Simulation summary

Crystal	Space group	System	Method	Remark	Result
C2N2O	Cmce	-	optB86b-vdW	doubtful	directionally averaged hole effective mass (harmonic mean) 2.381 m0
C2H5Cl	P21/c	-	r²SCAN+D3(BJ)	doubtful	min. optical phonon freq. at Γ (imag. as negative) 16.58 cm-1
NbMnRhAl	F-43m	-	HSE06	-	bulk elastic modulus 227 GPa
rock-salt TaC	Fm-3m	-0.8% biaxial strain in the (001) plane	r²SCAN	-	min. optical phonon freq. at Γ (imag. as negative) 525.3 cm-1
Cr2Co8In5Ga	I4/mmm	-	PBEsol	-	atomic volume 13 Å³/atom
N (elemental nitrogen)	Immm	at 6 gigapascals	r²SCAN	-	electron band mass 1.31 m0
RuNi2Pt2Pd	P4/mmm	under biaxial strain of +2% in the (001) plane	WC	-	magnetization M 0.2 μB/atom
Co2CuIn4	C2/m	-	PBEsol	without LO-TO splitting	highest optical phonon frequency at Γ 239 cm-1
BiNbO4 (bismuth orthoniobate)	P-1	under biaxial strain of -1% in the (010) plane	r²SCAN	-	largest O–ligand distance in the first coordination shell 2.356 Å; strain perpendicular to the (010) plane 0.739 %
Ti4TaCrB4	P3m1	-	PBEsol	-	magnetization M 0.1 μB/atom
cubic BaFeO3	Pm-3m	-	HSE06	-	density of states within about 0.2 eV of the Fermi energy 0.075 states/eV per atom; spin polarisation of the electronic states near the Fermi level 99.99 %; maximum local spin moment 3.750 Bohr magnetons
C18H8N4Te2	C2/m	at 1 GPa	PBEsol+D3(BJ)	-	density of states within about 0.4 eV of the Fermi energy 0.161 states/eV per atom
Mg3ZnSeS2Te	Fmm2	-	r²SCAN	-	electron band mass 0.23 m0
Sc3Ni2Cu	P-3m1	-	r²SCAN	-	bulk elastic modulus 109 GPa
TiFe4Ir	F-43m	tetrahedral magnetic structure	PBEsol	-	magnetization M 0.0 μB/atom
Mg4Cu2S5O	C2/m	-	PBEsol+DMFT	-	largest persistent d-electron local moment in the paramagnet 0.000 Bohr magnetons; highest instantaneous on-site magnetic moment of the d electrons 0.504 Bohr magnetons; quasiparticle mass renormalization 1.010